First-principles data

crystal & case & functional & remark & ¹¹⁵In NQCC (C_Q) [MHz] \\
\hline
reduced-density amorphous InGaZnO$_4$ (ρ = 4.75 g cm⁻³) & In atom (bonded to 4 O; to 5 O without the defect; 3.25 Å from the defect) at an O vacancy (charge +2; the missing O was bonded to 2 In and 1 Ga; nearest metals In at 2.2 Å, Ga at 2.3 Å, Zn at 2.8 Å and In at 3.3 Å) & LAK on r²SCAN geometries & such values missed their lab check, which had only other elements; a learned potential made the glass; includes a lasting rearrangement of the glass & 219 \\